- hydrogenated amorphous SiCN with 39 atomic percent hydrogen (simulated as Si36N22C28H54), reaction Si-C + H2O → Si-OH + H-C of one molecule with one Si-C bond, attack on one representative Si center with 1 H, 1 N and 2 C neighbors, breaking its 1.85 Å bond to C with 1 H and 3 Si neighbors at 106°, 110° and 116° to that bond: PBE0-D3(BJ) on r2SCAN+rVV10 geometries (remark: the same calculation in r2SCAN+rVV10 missed its lab check on reaction energies; the glass is a bond-switching model) reaction energy (from the free gas and the empty glass, negative if favourable) 0.49 eV
- elementary step C2H2* → 2CH* on IrAl(110) (Al/Ir-terminated): rev-vdW-DF2 (remark: not checked against measurements) reaction energy (each species adsorbed separately) 1.17 eV
- dissociation of adsorbed SiHF3 into adsorbed SiHF2 and F on Rh(211): RPBE//rev-vdW-DF2 (remark: not checked against measurements) reaction energy (each species adsorbed separately) 0.40 eV
- Ge(100)-p(2×2) (bare surface, buckled dimers), reaction SiCl4 → SiCl3* + Cl*, cell footprint 1.28 nm²: rev-vdW-DF2//r2SCAN+rVV10 (remark: not checked against measurements) reaction energy (from the separated reactants to the adsorbed products) -1.43 eV
- reaction SiCl3* → SiCl2* + Cl* on Si-terminated ZrSi2(021) (axes c < a < b): optB88-vdW//rev-vdW-DF2 (remark: not checked against measurements) reaction energy (each species adsorbed separately) -0.58 eV
- breakdown of CH3C(N)NC already adsorbed on Al/Co-terminated CoAl(110) into CH3CN* and CN*: optB88-vdW//rev-vdW-DF2 (remark: not checked against measurements; the program warned about an electronic state) reaction energy (each species adsorbed separately) -0.38 eV
- MoOBr(ads) → MoO(ads) + Br(ads) on Si-terminated tetragonal MoSi2(112): optB88-vdW//rev-vdW-DF2 (remark: this method puts whole depositions too far uphill) reaction energy (each species adsorbed separately) 0.22 eV
- elementary step Hf(NH2)Cl3* → Hf(NH)Cl3* + H* at the Hf/N-terminated (100) surface of HfN: r2SCAN+rVV10//rev-vdW-DF2 (remark: this method puts whole depositions too far uphill; the program warned about an electronic state) reaction energy (each species adsorbed separately) -0.49 eV
- SiH2F2* ⟶ SiHF2* + H* at the Si-terminated (011) facet of IrSi (lattice constants b < a < c): r2SCAN+rVV10//rev-vdW-DF2 (remark: not checked against measurements) reaction energy (each species adsorbed separately) -2.01 eV
- surface reaction CH3CH* + O* ⟶ CH3C* + OH* on the Ir(211) slab: rev-vdW-DF2 (remark: not checked against measurements) reaction energy (each species adsorbed separately) -0.28 eV
- CH3CH2CH2* → CH3CH2CH* + H* on the Ni/Si-terminated NiSi(010) surface (lattice parameters b < a < c): RPBE//rev-vdW-DF2 (remark: not checked against measurements) reaction energy (each species adsorbed separately) 0.00 eV
- CH3NH* dissociation into CH3* and NH* on W(110): rev-vdW-DF2 (remark: not checked against measurements) reaction energy (each species adsorbed separately) -1.40 eV
- phosphosilicate glass (PSG) with P:Si = 1:8 (Si32P4O74 model), reaction Si-O + H2O → Si-OH + H-O of one molecule with one Si-O bond, 3-bond average, typical sites: r2SCAN on r2SCAN+rVV10 geometries (remark: the same calculation in r2SCAN+rVV10 missed its lab check on reaction energies; the glass is a bond-switching model; at some sites it includes a lasting rearrangement of the glass) reaction energy (from the free gas and the empty glass, negative if favourable) 0.54 eV
- amorphous SiO2 with 4.1 OH/nm², reaction [C5H9O2]* + Ru(tmm)(CO)3 → [C5H9O2]Ru(tmm)(CO)2* + CO (Ru(tmm)(CO)3 = tricarbonyl(trimethylenemethane)ruthenium) at a full inhibitor layer of pivalic acid (bound by tBuCOOH + OH* → C5H9O2* + H2O; 2.8 per nm²), cell footprint 1.45 nm²: ωB97M-V//r2SCAN+rVV10 (remark: not checked against measurements; one patch of a glass that a learned potential made; the slab has a lower form) reaction energy (from the separated reactants to the adsorbed products) 0.84 eV, reaction energy (from the separated reactants to the separated products) 0.98 eV
- CC(O)O* → CO2* + C* on Ru(10-15): rev-vdW-DF2 (remark: not checked against measurements) reaction energy (each species adsorbed separately) 0.08 eV
- pristine (100) surface of TiN, reaction [C4H9S]* + MoO2Br2 → Br* + [C4H9S]MoO2Br* at a full inhibitor layer of butanethiol (bound by BuSH → C4H9S* + ½ H2; 5.6 per nm²), less one molecule per cell,, cell footprint 1.78 nm²: optB88-vdW//r2SCAN+rVV10 (remark: not checked against measurements; in the adsorbed product the ligand only bridges to the surface; other bonds change too; the reference layer relaxed to a lower form) reaction energy (from the separated reactants to the adsorbed products) -1.73 eV
- Al2O3 (amorphous), reaction Al-O + H2 → Al-H + H-O of one molecule with one Al-O bond, 3-bond average, typical sites: rev-vdW-DF2 on r2SCAN+rVV10 geometries (remark: the same calculation in r2SCAN+rVV10 missed its lab check on reaction energies; a learned potential made the glass; the search is unsure in glasses with a metal; many such bonds gave no path; at some sites the attacked bond doesn't fully break) reaction energy (from the free gas and the empty glass, negative if favourable) 1.85 eV
- chlorine-passivated Si0.5Ge0.5(100)-(2×1) surface with a single Cl on every dimer atom, reaction Cl* + Ge2H6 → H* + GeH2(GeH3)Cl, cell footprint 1.22 nm²: ωB97M-V//r2SCAN+rVV10 (remark: not checked against measurements; one random arrangement of the alloy) reaction energy (from the separated reactants to the adsorbed products) -0.17 eV, reaction energy (from the separated reactants to the separated products) 0.22 eV, desorption energy of the gaseous product 0.38 eV
- adsorbate-free Si(001)-(2×1), reaction C (adatom) + Si (top layer) → C (top layer) + Si (adatom) (an adatom's exchange into the top layer), cell cross-section 2.36 nm² parallel to the surface: rev-vdW-DF2//r2SCAN+rVV10 (remark: not checked against measurements) reaction energy -0.53 eV
- Si(100)-(2×1), with one H on each dimer atom, reaction Si-H* + MoOCl4 → Si-Cl* + MoHOCl3, 1.18 nm² cell: rev-vdW-DF2//r2SCAN+rVV10 (remark: not checked against measurements) reaction energy (from the separated reactants to the adsorbed products) -0.49 eV, reaction energy (from the separated reactants to the separated products) -0.20 eV, desorption energy of the gaseous product 0.29 eV
- the reaction MoO(NH2)Cl* → MoOCl* + NH2* on Mo/N-terminated β-Mo2N(001): optB88-vdW//rev-vdW-DF2 (remark: this method puts whole depositions too far uphill) reaction energy (each species adsorbed separately) 0.01 eV
- the reaction Al(N(CH3)2)3* + NiCl2* → Al(N(CH3)2)3Cl* + NiCl* on Al/Ni-terminated NiAl(110): rev-vdW-DF2 (remark: this method puts whole depositions too far uphill) reaction energy (each species adsorbed separately) 0.26 eV
- elementary step NH3(ads) + I(ads) → NH2(ads) + HI(ads) on CsCl-type RuSi(110) with Ru/Si termination: RPBE//rev-vdW-DF2 (remark: not checked against measurements) reaction energy (each species adsorbed separately) 1.76 eV
- amorphous Si3N4 with NH2 and NH surface densities of 4.3 and 4.3 nm⁻², etch step (*N)SiF3 + HF(g) + NH3(g) → *NH + NH3(g) + SiF4(g) (HF breaking the last Si-N back bond, with NH3 as the proton's relay; once the site has reacted with 2 HF; the site also has a dative bond to *NH2), pentacoordinate Si, starting bonds 1.61/1.61/1.63 Å to F and 1.73/2.15 Å to N, dissociation of the 1.73 Å bond, 1.16 nm² per cell: HSE06-D3(BJ)//r2SCAN+rVV10 (remark: not checked against measurements; its edge-sharing tetrahedra may be unusually reactive; one patch of a glass that a learned potential made; one site of one small amorphous model; the by-product is still bonded; the surface is metastable, as it has a lower form) reaction energy (from the separated reactants to the adsorbed products, before desorption) -1.33 eV, desorption energy of both gaseous products 0.94 eV
- the reaction CH3C(CH3)N* → CH3C(CH2)N* + H* on Si-terminated TaSi2(10-12): rev-vdW-DF2 (remark: not checked against measurements; the surface itself rearranges) reaction energy (each species adsorbed separately) -0.09 eV
- clean (111) surface of copper, reaction [C5H4N]* + HfI4 → I* + [C5H4N]HfI3* at a full inhibitor layer of pyridine (bound by pyridine → C5H4N* + ½ H2; 4.7 per nm²), less one molecule per cell,, cell footprint 1.48 nm²: rev-vdW-DF2//r2SCAN+rVV10 (remark: not checked against measurements; a product has no bond to the surface, and might desorb) reaction energy (from the separated reactants to the adsorbed products) -1.61 eV
- N(CH3)2 loss from AlH(N(CH3)2)* to give AlH* + N(CH3)2* on Al3Ti(110) (Al-terminated): RPBE//rev-vdW-DF2 (remark: this method puts whole depositions too far uphill) reaction energy (each species adsorbed separately) 0.28 eV
- reaction CH* → C* + H* on N-terminated ε-TaN(10-11): optB88-vdW//rev-vdW-DF2 (remark: not checked against measurements) reaction energy (each species adsorbed separately) 0.54 eV
- the reaction CH3CH2CH* → CH3CH2C* + H* on Si-terminated NiSi2(111): r2SCAN+rVV10//rev-vdW-DF2 (remark: not checked against measurements) reaction energy (each species adsorbed separately) 0.61 eV
- reaction ring-C6* → chain-C6* on Co/Si-terminated CoSi(100), chain-C6: a chain of bare carbon atoms, ring-C6: a ring of bare carbon atoms: optB88-vdW//rev-vdW-DF2 (remark: not checked against measurements; the surface itself rearranges) reaction energy (each species adsorbed separately) -1.19 eV
- diamond(111), with one H on each top C atom, reaction C-H* + Hf(NMe2)4 → C-Hf(NMe2)3* + HNMe2 (ligand exchange on a hydrogen-ended surface), cell cross-section 0.88 nm² parallel to the surface: rev-vdW-DF2//r2SCAN+rVV10 (remark: not checked against measurements) reaction energy (from the separated reactants to the separated products) 1.35 eV, reaction energy (from the separated reactants to the separated products, at the best site found) 1.26 eV
- amorphous HfO2 with 6.7 OH per nm², reaction [C6H5S]* + Hf(NMe2)4 → NMe2* + [C6H5S]Hf(NMe2)3 (Hf(NMe2)4 = tetrakis(dimethylamido)hafnium) at a full inhibitor layer of benzenethiol (bound by PhSH + OH* → C6H5S* + H2O; 4.2 per nm²), less one molecule per cell,, 1.19 nm² cell: ωB97M-V//r2SCAN+rVV10 (remark: not checked against measurements; one patch of a glass that a learned potential made) reaction energy (from the separated reactants to the adsorbed products) -0.86 eV